Calculated properties

A15 GeTa3 (space group Pm-3n); r2SCAN; Ta-site Vzz: 4.07 ×10²¹ V/m²; Ta quadrupolar asymmetry parameter ηQ: 0.00; magnitude of the Ta quadrupole coupling constant: 312 MHz; highest Ta NQR frequency: 66.8 MHz; Ge-site Vzz: 0.00 ×10²¹ V/m²